LAK on r²SCAN geometries gives Hg-doped GaAs (F-43m, 6.9×10²⁰ cm⁻³, 3.12% of Ga sites substituted) (neutral dopants on a regular lattice, r2SCAN cell of the dopant-free crystal, SOC off) (remark: not checked against measurements) a VBM position above E$_F$ in the charged, jellium-compensated undoped cell with the same hole count of 0.221 eV.
LAK on r²SCAN geometries predicts that Mg-doped AlSb (F-43m, 2.7×10²⁰ cm⁻³, 1.56% of Al sites substituted) (ordered neutral dopants, r2SCAN+rVV10 lattice parameters of the pristine host, spin-orbit coupling neglected) (remark: not checked against measurements) has a rigid-band Fermi energy measured downward from the valence band edge of the dopant-free host at matched hole density of 0.115 eV and a density of states at E$_F$ with the host bands unperturbed and E$_F$ shifted to give the same hole concentration of 3.6e+21 per eV per cm³.
LAK on r²SCAN geometries gives ZnTe (F-43m) with Li on 3.12% of the Zn sites (5.6×10²⁰ cm⁻³) (periodic array of neutral dopants, at the undoped r2SCAN+rVV10 lattice, no spin-orbit coupling) (remark: not checked against measurements) a rigid-band Fermi energy measured downward from the valence band edge of the dopant-free host at matched hole density of 0.161 eV and a density of states at E$_F$ with the host bands unperturbed and E$_F$ shifted to give the same hole concentration of 5.2e+21 per eV per cm³.
HSE06 on r²SCAN geometries gives Be-doped SiGe (F-43m, 7.3×10²⁰ cm⁻³, 3.12% of Si sites substituted) (atomically ordered alloy, neutral dopants on a regular lattice, r2SCAN cell of the dopant-free crystal, SOC off) (remark: not checked against measurements) a VBM position above E$_F$ in the charged, jellium-compensated undoped cell with the same hole count of 0.454 eV.
DFT (r2SCAN) gives GaAlAs2 (P-4m2) with Zn on 6.25% of the Ga sites (6.8×10²⁰ cm⁻³) (ordered alloy, periodic array of neutral dopants, at the undoped r2SCAN lattice, no spin-orbit coupling) (remark: not checked against measurements) a VBM position above E$_F$ in the charged, jellium-compensated undoped cell with the same hole count of 0.185 eV.
DFT (r2SCAN) gives Mg-doped AlP (F-43m, 7.6×10²⁰ cm⁻³, 3.12% of Al sites substituted) (neutral dopants on a regular lattice, r2SCAN cell of the dopant-free crystal, SOC off) (remark: not checked against measurements) a rigid-band Fermi energy measured downward from the valence band edge of the dopant-free host at matched hole density of 0.129 eV and a density of states at E$_F$ with the host bands unperturbed and E$_F$ shifted to give the same hole concentration of 8.5e+21 per eV per cm³.
DFT (r2SCAN) predicts that Tl-doped SiGe (F-43m, 3.7×10²⁰ cm⁻³, 1.56% of Si sites substituted) (atomically ordered alloy, neutral dopants on a regular lattice, r2SCAN cell of the dopant-free crystal, SOC off) (remark: not checked against measurements) has a depth of the Fermi level below the VBM of 0.178 eV and a CBM position above E$_F$ of 0.830 eV.
LAK on r²SCAN geometries gives Zn-doped AlAs (F-43m, 6.8×10²⁰ cm⁻³, 3.12% of Al sites substituted) (neutral dopants on a regular lattice, r2SCAN cell of the dopant-free crystal, SOC off) (remark: not checked against measurements) a VBM position above E$_F$ in the charged, jellium-compensated undoped cell with the same hole count of 0.146 eV.